| formula | space group | theory | result |
|---|---|---|---|
| C13H13NO3S | P21 | r2SCAN+rVV10 | mean Bader basin volume (C) 10.9 Å³; mean Bader basin volume (H) 6.3 Å³; mean Bader basin volume (O) 16.5 Å³; mean Bader basin volume (N) 13.7 Å³; mean Bader basin volume (S) 5.5 Å³ |
| Ba5Au2Zn intermetallic | I4/mcm | r2SCAN meta-GGA | mean Bader basin volume (Ba) 36.5 Å³; mean Bader basin volume (Au) 40.7 Å³; mean Bader basin volume (Zn) 54.2 Å³ |
| LiMn2(P2O7)2 | P1 | r2SCAN+U | mean Bader basin volume (Li) 3.6 Å³; mean Bader basin volume (Mn) 7.3 Å³; mean Bader basin volume (P) 2.8 Å³; mean Bader basin volume (O) 15.5 Å³ |
| Rb4LaCe3S8 | R-3m | r2SCAN+rVV10 | mean Bader basin volume (Rb) 28.3 Å³; mean Bader basin volume (La) 21.5 Å³; mean Bader basin volume (Ce) 20.8 Å³; mean Bader basin volume (S) 34.9 Å³ |
| Na2Li5Sn4 intermetallic | R-3m | r2SCAN meta-GGA | mean Bader basin volume (Na) 10.3 Å³; mean Bader basin volume (Li) 4.4 Å³; mean Bader basin volume (Sn) 53.2 Å³ |
| CaInTaO5 (calcium indium tantalum oxide) | C2/c | r2SCAN meta-GGA | mean Bader basin volume (Ca) 13.2 Å³; mean Bader basin volume (In) 15.4 Å³; mean Bader basin volume (Ta) 9.0 Å³; mean Bader basin volume (O) 16.6 Å³ |
| EuHg2 intermetallic | P6/mmm | r2SCAN meta-GGA | mean Bader basin volume (Eu) 21.4 Å³; mean Bader basin volume (Hg) 29.3 Å³ |
| Ba2MgAg2 intermetallic | P4/mbm | r2SCAN meta-GGA | mean Bader basin volume (Ba) 31.2 Å³; mean Bader basin volume (Mg) 31.5 Å³; mean Bader basin volume (Ag) 37.3 Å³ |